Calculated properties

Sc<sub>2</sub>PAs in R-3m by r²SCAN -> formation energy -1.7 eV per atom
Bi<sub>2</sub>Ni<sub>2</sub>YMg in P-3m1 by PBEsol -> lowest optical phonon at the zone centre (negative if imaginary) 61.39 cm⁻¹
CuPdMgGe in F-43m by HSE06 (remark: doubtful: it includes the strain energy of another functional's geometry) -> formation energy -0.4 eV per atom
Bi<sub>2</sub>Mg<sub>2</sub>Sr in I4/mmm, (001) biaxial strain, ε = +2% by HSE06 (remark: doubtful: the gap is so narrow that the bands may be crossed or inverted) -> calculated smallest direct gap 0.313 eV
Pb<sub>3</sub>TeO<sub>4</sub>I<sub>2</sub> in Amm2 by r²SCAN+rVV10 (remark: doubtful) -> hole mass (harmonic mean over directions) 1.154 m_e
Pb2Ge3 in C2/m, on the lattice of Sn2Ge3 by SOGGA -> density of states within about 0.2 eV of the Fermi level 0.138 states/eV per atom
Pb<sub>5</sub>SrTe<sub>6</sub> in C2/m by r²SCAN0 -> calculated band gap 2.4 eV
B2 cobalt monosilicide by MS0 -> magnetic moment 0.5 μB per atom